First-principles data

## aluminium (Fm-3m, #225), cleavage along a (111) plane decorated with H interstitials, hydrogen sheet concentration 29.04/nm², equivalent to 2 in each primitive planar cell, neutral supercell, split at an interlayer distance of 2.30 Å
PBEsol on rescaled r²SCAN geometries results
remark: not checked against measurements; the guests by themselves already part the crystal
change in unrelaxed cleavage energy per H atom with respect to the pristine crystal: -0.07 eV
maximum traction under rigid separation (estimated at the r2SCAN peak-traction opening): 11.9 GPa
relative change in peak traction compared with the pure crystal, estimated at the r2SCAN peak opening: -2.2 %